Relaxed structures from a DFT study of the N vacancy at the perfect screw dislocation in BN (F-43m)

They can include metastable forms and reference structures, such as a clean host or a free molecule. Learned potentials proposed many of the starting structures, and made any amorphous part.

The defect in the perfect supercell (B288N287, charge -1), relaxed in r2SCAN:
575
Lattice="13.2641 -12.5055 0 13.2641 12.5055 0 0 0 10.2107" pbc="T T T"
B 13.263 -12.502 0.012
N 13.267 -10.937 0.008
B 14.737 -10.419 0.004
N 14.738 -8.856 0.001
N 10.322 -8.844 0.009
B 11.792 -8.33 0.005
N 7.37 -6.769 0.006
N 11.791 -6.767 0.002
B 8.843 -6.249 0.004
N 8.843 -4.685 0.002
B 5.894 -4.167 0.003
B 10.317 -4.165 0
N 5.895 -2.603 0.002
B 2.944 -2.084 0.005
B 7.369 -2.081 0
N 2.947 -0.521 0.004
N 20.669 -0.474 0.034
N 25.063 -0.511 0.02
B 4.42 0.002 0.001
B 22.123 0.053 0.031
N 17.695 1.559 0.001
N 22.119 1.599 0.025
B 19.17 2.079 0.006
B 23.588 2.101 0.014
N 14.742 3.647 0
N 19.164 3.648 0.006
B 16.216 4.166 0.002
B 20.635 4.172 0.008
N 16.213 5.731 0.003
B 13.26 6.257 0
B 17.686 6.252 0.004
N 13.26 7.818 0.004
N 17.685 7.817 0.004
B 14.733 8.338 0.005
N 14.735 9.901 0.007
B 11.789 10.429 0.022
N 23.601 -2.581 0.061
B 21.381 -4.14 1.238
B 18.482 -2.088 1.237
B 12.53 -10.416 1.285
N 12.53 -8.852 1.281
N 16.949 -8.856 1.272
B 9.582 -8.329 1.285
B 14.002 -8.333 1.277
N 9.58 -6.767 1.281
N 14.002 -6.77 1.274
N 18.424 -6.77 1.264
B 6.633 -6.251 1.282
B 11.054 -6.248 1.278
B 15.477 -6.25 1.269
B 19.901 -6.239 1.256
N 6.632 -4.687 1.28
N 11.054 -4.685 1.276
N 15.479 -4.688 1.267
N 19.905 -4.68 1.252
B 8.106 -4.165 1.278
B 12.529 -4.165 1.273
B 16.962 -4.166 1.258
N 3.684 -2.605 1.281
N 8.106 -2.602 1.276
N 12.531 -2.603 1.272
N 16.974 -2.606 1.256
N 21.413 -2.583 1.315
B 5.157 -2.083 1.279
B 9.581 -2.081 1.274
B 14.01 -2.084 1.269
B 22.876 -2.078 1.332
N 0.741 -0.518 1.287
N 5.158 -0.519 1.277
N 9.581 -0.518 1.273
N 14.008 -0.521 1.271
N 18.443 -0.523 1.271
N 22.861 -0.5 1.31
B 2.21 0.001 1.282
B 6.632 0.003 1.275
B 11.057 0.004 1.271
B 15.487 -0.003 1.27
B 19.915 0.006 1.287
B 24.325 0.009 1.297
N 2.212 1.565 1.28
N 6.633 1.566 1.272
N 11.056 1.566 1.27
N 15.482 1.562 1.274
N 19.904 1.574 1.291
N 24.325 1.575 1.291
B 3.684 2.087 1.276
B 8.107 2.091 1.269
B 12.531 2.087 1.271
B 16.958 2.079 1.277
B 21.375 2.099 1.294
N 12.53 3.65 1.271
N 16.953 3.646 1.279
N 8.106 3.654 1.265
N 21.372 3.66 1.289
B 5.16 4.174 1.268
B 9.577 4.185 1.26
B 14.004 4.17 1.275
B 18.427 4.167 1.282
N 14.002 5.732 1.277
N 18.424 5.732 1.282
N 9.574 5.752 1.254
B 11.048 6.266 1.268
B 15.475 6.253 1.279
N 11.05 7.824 1.274
N 15.474 7.816 1.281
B 12.522 8.341 1.28
B 16.947 8.337 1.281
N 12.537 9.904 1.295
B 14.001 10.422 1.288
B 16.212 -8.335 2.549
N 16.212 -6.773 2.545
B 17.689 -6.25 2.539
N 13.265 -4.687 2.548
N 17.69 -4.689 2.537
B 14.743 -4.167 2.543
B 19.171 -4.166 2.528
N 14.746 -2.605 2.542
N 19.176 -2.606 2.536
B 11.794 -2.082 2.548
B 16.231 -2.087 2.537
N 11.794 -0.519 2.547
N 16.223 -0.524 2.546
B 8.844 0.004 2.548
B 13.271 0.001 2.547
B 17.701 -0.008 2.548
N 8.844 1.566 2.546
N 13.269 1.564 2.548
B 5.896 2.087 2.548
B 10.318 2.09 2.544
N 5.896 3.649 2.544
N 10.317 3.652 2.54
B 7.37 4.175 2.54
B 11.791 4.173 2.546
N 7.371 5.734 2.535
N 11.791 5.734 2.547
B 8.845 6.263 2.532
N 8.848 7.82 2.532
N 13.267 -10.939 2.561
B 14.738 -10.419 2.556
N 10.318 -8.851 2.562
N 14.738 -8.856 2.553
B 11.791 -8.333 2.558
N 7.369 -6.769 2.56
N 11.79 -6.769 2.554
B 8.843 -6.249 2.557
B 13.265 -6.25 2.55
N 8.842 -4.685 2.555
B 5.894 -4.167 2.557
B 10.317 -4.165 2.552
N 5.894 -2.604 2.555
N 10.318 -2.602 2.55
N 23.602 -2.601 2.59
B 2.946 -2.084 2.559
B 7.369 -2.081 2.553
B 20.651 -2.081 2.555
N 2.948 -0.52 2.558
N 7.37 -0.519 2.551
N 20.643 -0.514 2.57
N 25.063 -0.516 2.572
B 0.002 0.002 2.565
B 4.42 0.002 2.554
B 22.116 0.006 2.575
N 4.422 1.564 2.552
N 17.694 1.56 2.555
N 22.112 1.573 2.571
B 14.745 2.083 2.551
B 19.167 2.084 2.562
B 23.583 2.089 2.566
N 14.742 3.647 2.552
N 19.162 3.65 2.562
B 16.216 4.166 2.555
B 20.635 4.173 2.563
N 16.214 5.731 2.556
B 13.263 6.255 2.552
B 17.686 6.252 2.558
N 13.265 7.816 2.557
N 17.685 7.816 2.558
B 10.32 8.339 2.554
B 14.736 8.337 2.558
N 14.741 9.9 2.563
B 11.8 10.423 2.575
B 12.526 -10.421 3.838
N 12.527 -8.856 3.834
N 16.947 -8.859 3.825
B 9.58 -8.335 3.837
B 14 -8.336 3.829
N 9.579 -6.77 3.834
N 13.999 -6.773 3.826
N 18.422 -6.776 3.816
B 6.632 -6.252 3.835
B 11.053 -6.25 3.831
B 15.475 -6.252 3.821
N 6.632 -4.687 3.833
N 11.053 -4.686 3.828
N 15.474 -4.69 3.819
N 19.898 -4.694 3.806
B 8.105 -4.166 3.831
B 12.528 -4.167 3.824
B 16.952 -4.171 3.813
B 21.375 -4.172 3.804
N 3.683 -2.605 3.836
N 8.106 -2.603 3.829
N 12.53 -2.603 3.823
N 16.954 -2.608 3.815
N 21.376 -2.609 3.829
B 5.157 -2.083 3.833
B 9.581 -2.081 3.827
B 14.008 -2.084 3.82
B 18.433 -2.091 3.814
N 0.738 -0.521 3.841
N 5.158 -0.521 3.83
N 9.581 -0.519 3.825
N 14.007 -0.521 3.823
N 18.431 -0.526 3.829
B 2.209 0 3.836
B 6.632 0.002 3.827
B 11.057 0.003 3.824
B 15.486 -0.003 3.825
B 19.907 -0.006 3.844
B 24.318 -0.001 3.848
N 2.21 1.563 3.833
N 6.632 1.563 3.824
N 11.056 1.565 3.822
N 15.481 1.561 3.828
N 19.902 1.561 3.843
N 24.319 1.566 3.842
B 3.683 2.085 3.828
B 8.107 2.087 3.821
B 12.531 2.086 3.824
B 16.958 2.078 3.832
B 21.374 2.083 3.845
N 8.107 3.646 3.817
N 12.53 3.648 3.824
N 16.953 3.644 3.833
N 21.372 3.65 3.84
B 5.158 4.169 3.82
B 9.582 4.17 3.816
B 14.004 4.169 3.828
B 18.427 4.165 3.837
N 9.583 5.727 3.811
N 14.002 5.731 3.83
N 18.424 5.731 3.836
B 6.634 6.253 3.811
B 11.055 6.253 3.823
B 15.475 6.252 3.833
N 11.058 7.813 3.829
N 15.474 7.815 3.835
B 12.527 8.336 3.836
B 16.947 8.337 3.835
N 12.533 9.9 3.847
B 14 10.42 3.843
B 22.849 -2.087 3.854
N 22.849 -0.52 3.852
N 13.262 -10.943 5.113
B 14.734 -10.423 5.109
N 10.316 -8.857 5.113
N 14.735 -8.859 5.105
B 11.788 -8.337 5.11
B 16.209 -8.339 5.101
N 7.369 -6.772 5.112
N 11.788 -6.772 5.106
N 16.207 -6.777 5.097
B 8.842 -6.251 5.11
B 13.262 -6.253 5.103
B 17.683 -6.256 5.092
N 8.842 -4.687 5.107
N 13.261 -4.689 5.1
N 17.679 -4.697 5.088
B 5.894 -4.167 5.109
B 10.317 -4.166 5.105
B 14.736 -4.17 5.096
B 19.158 -4.178 5.083
N 5.894 -2.604 5.108
N 10.318 -2.603 5.103
N 14.738 -2.607 5.096
N 19.158 -2.616 5.088
N 23.579 -2.611 5.127
B 2.943 -2.085 5.114
B 7.369 -2.082 5.106
B 11.794 -2.082 5.101
B 16.216 -2.089 5.095
B 20.637 -2.101 5.103
N 2.946 -0.522 5.111
N 7.369 -0.52 5.104
N 11.794 -0.519 5.101
N 16.219 -0.525 5.102
N 20.64 -0.535 5.122
N 25.052 -0.523 5.123
B 4.419 0 5.107
B 8.844 0.003 5.101
B 13.27 0 5.101
B 17.7 -0.01 5.109
B 22.109 -0.011 5.131
B 26.523 -0.003 5.118
N 4.42 1.562 5.104
N 8.844 1.563 5.099
N 13.268 1.563 5.102
N 17.693 1.556 5.111
N 22.109 1.56 5.122
B 5.894 2.084 5.101
B 10.319 2.086 5.098
B 14.744 2.082 5.104
B 19.169 2.069 5.121
B 23.579 2.081 5.119
N 5.894 3.644 5.097
N 10.319 3.645 5.095
N 14.741 3.646 5.106
N 19.164 3.642 5.116
B 7.369 4.167 5.093
B 11.792 4.17 5.101
B 16.215 4.165 5.109
B 20.635 4.166 5.116
N 7.368 5.722 5.086
N 11.791 5.731 5.102
N 16.213 5.73 5.11
B 8.845 6.243 5.083
B 13.262 6.254 5.107
B 17.686 6.251 5.111
N 8.846 7.795 5.068
N 13.262 7.816 5.112
N 17.685 7.816 5.111
B 10.316 8.333 5.105
B 14.733 8.336 5.113
N 14.733 9.899 5.118
B 11.781 10.417 5.127
N 19.883 -4.712 6.348
B 21.376 -4.2 6.326
N 21.364 -2.653 6.343
B 12.522 -10.425 6.391
N 12.524 -8.858 6.386
N 16.944 -8.863 6.377
B 9.579 -8.338 6.39
B 13.997 -8.339 6.382
N 9.579 -6.771 6.386
N 13.996 -6.776 6.378
N 18.415 -6.784 6.367
B 6.632 -6.253 6.387
B 11.052 -6.251 6.383
B 15.469 -6.256 6.374
N 6.632 -4.688 6.385
N 11.052 -4.687 6.381
N 15.465 -4.694 6.37
B 8.105 -4.166 6.384
B 12.527 -4.167 6.378
B 16.938 -4.177 6.364
N 3.682 -2.606 6.388
N 8.106 -2.603 6.382
N 12.529 -2.604 6.377
N 16.942 -2.614 6.367
B 5.156 -2.084 6.385
B 9.581 -2.081 6.38
B 14.006 -2.085 6.376
B 18.424 -2.102 6.371
B 22.821 -2.104 6.421
N 0.731 -0.523 6.393
N 5.157 -0.521 6.383
N 9.581 -0.519 6.378
N 14.006 -0.522 6.378
N 18.432 -0.538 6.387
N 22.838 -0.532 6.407
B 19.921 -0.053 6.421
B 2.205 -0.002 6.388
B 6.631 0.001 6.38
B 11.057 0.003 6.378
B 15.485 -0.004 6.38
B 24.306 -0.009 6.402
N 19.907 1.542 6.402
N 2.207 1.561 6.385
N 6.632 1.562 6.377
N 11.056 1.565 6.377
N 15.481 1.56 6.381
N 24.314 1.561 6.395
B 3.681 2.082 6.381
B 8.106 2.086 6.375
B 12.531 2.086 6.378
B 16.958 2.077 6.386
B 21.373 2.073 6.4
N 8.106 3.643 6.371
N 12.529 3.648 6.379
N 16.953 3.644 6.386
N 21.371 3.646 6.392
B 5.155 4.165 6.373
B 9.581 4.168 6.37
B 14.003 4.169 6.382
B 18.427 4.163 6.389
N 9.58 5.722 6.364
N 14.001 5.731 6.384
N 18.424 5.731 6.387
B 6.627 6.243 6.361
B 11.048 6.257 6.379
B 15.474 6.252 6.386
N 11.045 7.818 6.384
N 15.473 7.815 6.388
B 12.513 8.339 6.391
B 16.946 8.336 6.387
N 12.506 9.899 6.405
B 13.985 10.419 6.398
N 16.202 -6.783 7.65
B 17.673 -6.265 7.644
N 17.657 -4.712 7.634
B 19.115 -4.201 7.627
N 19.128 -2.654 7.624
N 5.892 3.643 7.649
B 7.367 4.168 7.646
N 7.363 5.72 7.638
B 8.836 6.251 7.636
N 8.828 7.788 7.597
N 13.26 -10.943 7.666
B 14.733 -10.424 7.662
N 10.316 -8.855 7.666
N 14.733 -8.861 7.658
B 11.788 -8.336 7.663
B 16.206 -8.341 7.654
N 7.369 -6.771 7.663
N 11.788 -6.772 7.659
B 8.842 -6.251 7.662
B 13.262 -6.252 7.656
N 8.842 -4.686 7.66
N 13.262 -4.689 7.654
B 5.894 -4.167 7.662
B 10.317 -4.166 7.657
B 14.737 -4.17 7.651
N 5.895 -2.604 7.661
N 10.318 -2.602 7.656
N 14.74 -2.607 7.652
N 23.502 -2.606 7.713
B 20.651 -2.405 7.686
B 2.942 -2.085 7.664
B 7.369 -2.082 7.658
B 11.793 -2.082 7.654
B 16.222 -2.091 7.652
N 20.663 -0.596 7.71
N 2.945 -0.522 7.663
N 7.369 -0.519 7.657
N 11.793 -0.519 7.654
N 16.22 -0.526 7.656
N 25.042 -0.521 7.678
B 4.418 0 7.66
B 8.844 0.003 7.655
B 13.27 0 7.654
B 17.704 -0.014 7.663
B 22.1 -0.03 7.696
B 26.517 -0.005 7.67
N 4.419 1.561 7.657
N 8.844 1.565 7.653
N 13.268 1.563 7.655
N 17.694 1.556 7.662
N 22.107 1.559 7.676
B 5.893 2.084 7.654
B 10.318 2.089 7.653
B 14.744 2.082 7.657
B 19.172 2.071 7.669
B 23.578 2.081 7.672
N 14.741 3.646 7.658
N 19.164 3.644 7.665
N 10.317 3.65 7.651
B 11.79 4.173 7.654
B 16.215 4.166 7.661
B 20.635 4.168 7.666
N 11.788 5.735 7.656
N 16.213 5.731 7.662
B 13.26 6.256 7.66
B 17.686 6.252 7.663
N 13.258 7.817 7.664
N 17.685 7.816 7.663
B 14.731 8.337 7.665
B 10.279 8.354 7.667
N 14.731 9.9 7.668
B 11.733 10.419 7.697
B 21.228 -4.042 8.683
B 12.526 -10.417 8.943
N 12.528 -8.853 8.939
N 16.944 -8.862 8.93
B 9.581 -8.333 8.941
B 13.999 -8.335 8.935
N 9.58 -6.768 8.938
N 13.999 -6.773 8.932
N 18.413 -6.784 8.92
B 6.633 -6.251 8.939
B 15.473 -6.253 8.928
B 19.887 -6.255 8.912
B 11.053 -6.249 8.936
N 6.632 -4.687 8.938
N 11.053 -4.686 8.934
N 15.471 -4.692 8.926
N 19.856 -4.718 8.884
B 8.106 -4.166 8.936
B 12.528 -4.166 8.931
B 16.949 -4.172 8.923
N 3.683 -2.605 8.939
N 8.106 -2.602 8.934
N 12.529 -2.603 8.93
N 16.959 -2.612 8.925
B 5.156 -2.083 8.937
B 9.581 -2.081 8.933
B 14.008 -2.085 8.929
B 18.464 -2.104 8.923
N 0.734 -0.521 8.944
N 5.157 -0.52 8.935
N 9.581 -0.518 8.931
N 14.007 -0.521 8.93
N 18.442 -0.534 8.934
B 2.206 -0.001 8.94
B 6.632 0.003 8.933
B 11.057 0.003 8.93
B 15.486 -0.004 8.931
B 19.93 -0.031 8.945
N 2.208 1.562 8.937
N 6.632 1.564 8.93
N 11.056 1.566 8.929
N 15.481 1.561 8.933
N 19.907 1.558 8.944
N 24.324 1.577 8.949
B 3.681 2.083 8.934
B 8.106 2.089 8.928
B 12.531 2.087 8.931
B 16.958 2.078 8.936
B 21.375 2.087 8.946
N 12.529 3.65 8.931
N 16.953 3.645 8.937
N 8.105 3.65 8.925
N 21.372 3.654 8.943
B 5.154 4.167 8.926
B 9.577 4.18 8.926
B 14.003 4.17 8.934
B 18.427 4.165 8.939
N 9.574 5.743 8.919
N 14.001 5.732 8.935
N 18.424 5.732 8.939
B 11.044 6.267 8.93
B 15.474 6.253 8.938
N 11.039 7.826 8.935
N 15.473 7.816 8.939
B 12.511 8.342 8.94
B 16.946 8.337 8.939
B 13.989 10.421 8.943
N 22.857 -0.473 8.985
B 24.316 0.009 8.957
N 12.514 9.903 8.951
B 22.676 -1.992 9.186
B 16.211 -8.335 10.207
N 16.211 -6.773 10.204
B 13.265 -6.249 10.209
B 17.689 -6.248 10.197
N 13.264 -4.687 10.207
N 17.691 -4.688 10.193
B 14.742 -4.168 10.204
B 19.186 -4.151 10.173
N 10.318 -2.602 10.209
N 14.744 -2.605 10.204
N 19.241 -2.607 10.159
B 11.794 -2.082 10.207
B 16.23 -2.089 10.199
B 20.942 -1.992 10.183
N 7.37 -0.519 10.209
N 11.794 -0.519 10.206
N 16.223 -0.524 10.205
B 8.844 0.004 10.207
B 13.271 0.001 10.206
B 17.706 -0.01 10.205
N 4.421 1.564 10.21
N 8.844 1.567 10.205
N 13.268 1.564 10.207
B 5.895 2.088 10.206
B 10.318 2.091 10.204
B 14.745 2.083 10.209
N 5.895 3.65 10.203
N 10.316 3.654 10.201
B 7.37 4.18 10.198
B 11.79 4.176 10.205
N 7.366 5.743 10.19
N 11.788 5.737 10.206
B 8.826 6.307 10.172
N 8.817 7.891 10.156
B 10.288 8.367 10.202
